First-principles data

methylated amorphous SiO2 with 2.8 Si-CH3/nm² and 1.4 OH/nm² (model of SiOCH), reaction [C8H17O3P]H* + RuO4 → [C8H17O3P]ORuO2(OH)* at a full inhibitor layer of octylphosphonic acid (bound by OctPO3H2 + OH* → PC8H18O3* + H2O; 0.7 per nm²), 1.45 nm² surface unit cell, gas-phase pressure of 10 Pa / transition-state theory on rev-vdW-DF2//r2SCAN+rVV10 (remark: not checked against measurements; one patch of a glass that a learned potential made; the slab may have a lower form; with estimated vibrations) / log10 of the net rate per site in s⁻¹ at 150 °C, ignoring competing reactions -5.2 / log10 of the net rate per site in s⁻¹ at 250 °C, ignoring competing reactions -4.1 / log10 of the net rate per site in s⁻¹ at 350 °C, ignoring competing reactions -3.7